{"compound": "NO substituting for Se in freestanding monolayer 2H-WSe2", "method": "dielectric-dependent range-separated hybrid r²SCAN", "highest thermodynamically stable charge state [e]": 1, "smallest stable q (signed) [e]": -1}
{"compound": "zinc-blende boron phosphide", "system": "cobalt interstitial defect", "method": "r²SCAN with HSE06 band edges", "remark": "a lower state may be missing", "maximum stable charge state, q_max [e]": 1, "lowest value of q among the stable charge states [e]": -1}
{"compound": "rutile GeO2", "space_group": "P42/mnm", "system": "Al on Ge's site", "method": "r²SCAN with HSE06 band edges", "remark": "a further charge may be stable; this method missed its lab check", "maximum stable charge state, q_max [e]": 0.00, "lowest value of q among the stable charge states [e]": -1}
{"compound": "3C-gallium phosphide", "system": "fluorine atom occupying a phosphorus lattice site", "method": "DD-RSH-CAM", "remark": "a further charge may be stable", "maximum stable charge state, q_max [e]": 2, "lowest value of q among the stable charge states [e]": 0.00}
{"compound": "α-silicon nitride", "space_group": "P31c", "system": "argon interstitial defect", "method": "HSE06", "remark": "the carriers may be the host's own; a lower state may be missing; this method missed its lab check", "maximum stable charge state, q_max [e]": 0.00}
{"compound": "zinc-blende Ge0.5Si0.5", "system": "chromium interstitial defect", "method": "r²SCAN with HSE06 band edges", "remark": "a lower state may be missing", "maximum stable charge state, q_max [e]": 1, "lowest value of q among the stable charge states [e]": 0.00}
{"compound": "Al3YN4", "space_group": "Cm", "system": "nickel atom occupying an yttrium lattice site, alloy with an ordered atomic arrangement", "method": "r²SCAN with HSE06 band edges", "remark": "a charge may not be stable; the carriers may be the host's own; this method missed its lab check", "maximum stable charge state, q_max [e]": 4}
{"compound": "3C-silicon carbide", "system": "cobalt interstitial defect", "method": "r²SCAN with HSE06 band edges", "remark": "a lower state may be missing; a charge may not be stable", "maximum stable charge state, q_max [e]": 3}
{"compound": "tetragonal barium titanate", "space_group": "P4mm", "system": "arsenic atom occupying an oxygen lattice site, substitutional site 1b, coordination number 2 with Ti ligands, mean bond length at the site 2.05 Å", "method": "r²SCAN with HSE06 band edges", "remark": "the perfect host is probably unstable at 0 K; a further charge may be stable; this method missed its lab check", "maximum stable charge state, q_max [e]": 5, "lowest value of q among the stable charge states [e]": -1}
{"compound": "disilicon dinitride oxide", "space_group": "Cmc2_1", "system": "aluminum atom occupying a silicon lattice site", "method": "HSE06", "remark": "a lower state may be missing; a charge may not be stable; a further charge may be stable; not checked against measurements", "maximum stable charge state, q_max [e]": 1}
{"compound": "zinc-blende indium phosphide", "space_group": "F-43m", "system": "manganese atom occupying an indium lattice site", "method": "HSE06", "remark": "this method missed its lab check", "maximum stable charge state, q_max [e]": 0.00, "lowest value of q among the stable charge states [e]": -1}
{"compound": "ZrO2", "space_group": "Pca21", "system": "Ca on Zr's site", "method": "r²SCAN with HSE06 band edges", "remark": "a further charge may be stable", "maximum stable charge state, q_max [e]": 0.00, "lowest value of q among the stable charge states [e]": -2}